Computed values

Sc3InN(100) on Ag2SeO4(001)
functional: r2SCAN+rVV10 with HSE06 band edges
remark: this method failed a lab check: a barrier's change between two metals on one substrate
electron Schottky barrier: 0.51 eV
hole Schottky barrier: 1.53 eV

GaF3(01-12)/AlN(11-20)
functional: r2SCAN+rVV10
work of interfacial separation: 2.23 J/m^2
shortest interatomic distance across the interface: 1.73 Å
interface dipole Δ: 3.49 eV

In0.0625Al0.9375Sb/In0.5625Ga0.4375As0.1875Sb0.8125 on GaSb(001)
functional: HSE06 with spin–orbit coupling
E_c(In0.5625Ga0.4375As0.1875Sb0.8125) - E_c(In0.0625Al0.9375Sb): -0.797 eV
E_v(In0.0625Al0.9375Sb) - E_v(In0.5625Ga0.4375As0.1875Sb0.8125): -0.392 eV
theoretical bandgap of In0.0625Al0.9375Sb: 1.402 eV
theoretical bandgap of In0.5625Ga0.4375As0.1875Sb0.8125: 0.213 eV

Gd2BiO2(001)/Bi2SiO5(100)
functional: r2SCAN+rVV10
shortest interatomic distance across the interface: 2.37 Å
interface dipole Δ: -1.19 eV